Computed values

Within DFT-LDA, Hf substituting for Sc (6-fold site) in Sc2Ir (space group Fd-3m) (1 in 16) (remark: doubtful: it includes the strain energy of another functional's geometry) is found to have an energy of substitution of -0.2 eV.

Mn3 Ni4 Pt1 (space group #12) was studied in DFT (PBEsol), where its density of electronic states g(E) within roughly 0.4 eV on either side of the Fermi level equals 1.077 states/eV per atom, its spin polarization near the Fermi level equals 25.70 % and its maximum local spin moment equals 3.311 μ_B.

A (11-20) slab of Ga4 N1 P2 Sb1 (space group #156) (7.6-Å-thick slab) was studied in r2SCAN meta-GGA, where its surface energy per unit area equals 0.2 J m-2.

Within r2SCAN meta-GGA, neutral Ga on the In site (site 2 of 3) in Al2 Ga1 In3 P6 (space group #6) (24-atom host supercell) is found to have an average outward relaxation of the first-neighbor shell around the defect of -0.142 Å and a max. displacement of host atoms of 0.158 Å.

A (001) slab of Sr2NF (strontium nitride fluoride) (space group #227) (5.3-Å-thick slab) was studied in r2SCAN meta-GGA, where its valence band maximum below the vacuum level equals 2.3 eV.

Within DFT (PBEsol), Pd substituting for Ni in HNiOF (space group R3m) (1 in 7) is found to have a maximum local spin moment of 1.584 μ_B.

Al5 Ni3 Ru2 (space group #65) was studied in DFT (PBEsol), where its heat of formation equals -0.7 eV per atom.

Within SevenNet-0 (machine-learned potential), P1 Ru1 Sr1 (space group #129) (remark: without LO-TO splitting) is found to have an ω_max(Γ) of 345 cm^-1.

A neutral C vacancy (next to 2 Si and 2 Ta) in C2 Si1 Ta1 (space group #115) (32-atom cell, μi = μi(pure element)) was studied in r2SCAN+SOC, where its ΔEf equals 2.1 eV.

Au2 Ir3 La4 Rh1 (space group #8) was studied in DFT (PBEsol), where its K0 equals 97 GPa.

Within r2SCAN meta-GGA, a (11-20) slab of C2 Hf1 Sb2 Sc3 (space group #156) (6.7-Å-thick slab) is found to have a surface energy per unit area of 1.4 J m-2.

P substituting for B in La2Pd6B (space group R-3m) (1 in 4) was studied in HSE06 hybrid DFT, where its energy of substitution equals -1.4 eV.

Within HSE06 hybrid DFT, an In-for-Co substitution in Co2 Ta1 (space group #227) (substituted fraction x = 1/16) is found to have a density of electronic states g(E) within roughly 0.4 eV on either side of the Fermi level of 0.523 states/eV per atom, a spin polarization near the Fermi level of 13.87 % and a maximum local spin moment of 2.296 μ_B.

Zr2I5Br (space group Amm2) was studied in optB88-vdW, where its V/N equals 37 Å³/atom.

Within r2SCAN meta-GGA, a Pb-for-Mo substitution in Mo2 Nb1 Ti1 (space group #123) (substituted fraction x = 1/16) is found to have a density of electronic states g(E) within roughly 0.4 eV on either side of the Fermi level of 1.021 states/eV per atom.

An Ag-for-Sn substitution in SrSnO3 (strontium tin oxide) (space group #74) (doped with 25% silver) was studied in DFT (PBEsol), where its calculated largest Eg near the Fermi energy equals 0.940 eV and its calculated HOMO-LUMO gap equals 0.000 eV. In experiments on undoped SrSnO3 (orthorhombic, Pnma), the optical gap is 3.88 eV (powder, UV-Vis reflectance).

Within HSE06 hybrid DFT, the (010) surface of MnFe4Ni (space group Amm2) (5.7 Å film) (remark: doubtful: it includes the strain energy of another functional's geometry) is found to have a surface energy per unit area of 1.7 J m-2.

Within PBEsol+DMFT, VCr2CoRh4 (space group I4/mmm) is found to have a maximum long-time d-shell magnetic moment in the paramagnetic phase of 1.411 μ_B, a largest instantaneous d-shell moment m_inst of 2.507 μ_B and a ratio of the quasiparticle effective mass to the band mass of 2.075.

Within AM05, InAl2As3 (space group Cc) (remark: doubtful: it includes the strain energy of another functional's geometry) is found to have a heat of formation of -0.4 eV per atom.

Within HSE06 hybrid DFT, a Ga-for-Si substitution in a sheet of SiTe (silicon monotelluride) (substituted fraction x = 1/18) is found to have a calculated largest Eg near the Fermi energy of 0.738 eV and a calculated HOMO-LUMO gap of 0.000 eV.

A (10-10) slab of Ba1 Sb1 Tl1 (space group #186) (12.6-Å-thick slab) was studied in r2SCAN meta-GGA, where its calculated min. direct gap equals 0.590 eV.

In3 N5 Sc2 (space group #160) was studied in DFT (PBEsol), where its lowest zone-center optical phonon frequency (negative if imaginary) equals 48.92 cm^-1.

Neutral N on the C site in C1 N1 Nb2 (space group #187) (32-atom host supercell) was studied in DFT (PBEsol), where its density of electronic states g(E) within roughly 0.4 eV on either side of the Fermi level equals 0.374 states/eV per atom.

Within DFT-LDA, a (101) slab of Ba1 Ca1 Zn1 (space group #129) (11.1-Å-thick slab) is found to have an electron work function of 1.7 eV.

A (100) slab of Rh1 Si1 Ta1 (space group #62) (9.5-Å-thick slab) was studied in BEEF-vdW, where its density of electronic states g(E) within roughly 0.2 eV on either side of the Fermi level equals 0.423 states/eV per atom.

A (11-20) slab of C2 In1 Sn1 Ti4 (space group #187) (4.7-Å-thick slab) was studied in PET-MAD-S 1.6 (machine-learned potential), where its surface energy per unit area equals 2.3 J m-2.

A Zn-for-Cd substitution in KCdCl3 (potassium trichlorocadmate) (space group #74) (substituted fraction x = 1/6) was studied in PET-OMat-S (machine-learned potential), where its energy of substitution equals 0.0 eV.

A (001) slab of Ge1 Y1 (space group #141) (5.3-Å-thick slab) was studied in r2SCAN meta-GGA, where its surface energy per unit area equals 1.0 J m-2.

Within DFT-LDA, the (010) surface of V5Co (space group Cmmm) (18.3 Å film) (remark: doubtful: it includes the strain energy of another functional's geometry) is found to have a surface energy per unit area of 3.5 J m-2.

A neutral I vacancy in Au2 Cs3 I1 (space group #123) (24-atom host supercell) was studied in DFT (PBEsol), where its calculated largest Eg near the Fermi energy equals 1.516 eV and its calculated HOMO-LUMO gap equals 0.000 eV.

Within DFT (PBEsol), a neutral S-on-Cu antisite in Cu3PS4 (space group P-43m) (32-atom cell) is found to have a density of electronic states g(E) within roughly 0.4 eV on either side of the Fermi level of 0.281 states/eV per atom.

Br5 Li3 Tl2 (space group #12) was studied in r2SCAN+SOC, where its mh* (harmonic average over directions) equals 0.700 m0.